formula & functional & remark & result \\
\hline
conversion of surface-bound Zn(C2H5)2Cl and RuCl3 into surface-bound Ru(C2H5)Cl3 and Zn(C2H5)Cl on Ru(0001) & harmonic transition-state theory on r²SCAN+rVV10//rev-vdW-DF2 & the same calculation in rev-vdW-DF2 missed its lab check on barriers; only an estimate, as no saddle converged; a reactant or product has no intact minimum & log10 of the forward rate constant in s⁻¹ at 200 °C, per site at unit coverages 10.9; log10 of the forward rate constant in s⁻¹ at 300 °C, per site at unit coverages 11.1; log10 of the forward rate constant in s⁻¹ at 400 °C, per site at unit coverages 11.3 \\
bond scission of adsorbed SiHCl3 that gives SiHCl2* and Cl* on molybdenum (321) & harmonic transition-state theory on rev-vdW-DF2 & this method missed its lab check on barriers; it probably has a faster way to split; the saddle is mainly another motion than the bond's breaking; further bonds break past the saddle & decadic logarithm of the forward rate coefficient in s⁻¹ at 200 °C 10.2; decadic logarithm of the forward rate coefficient in s⁻¹ at 300 °C 10.6; decadic logarithm of the forward rate coefficient in s⁻¹ at 400 °C 10.8; log10 kb (s⁻¹ per site, unit coverages) at 300 °C -20.5; log10 of the reactive sticking coefficient at 300 °C 0.0 \\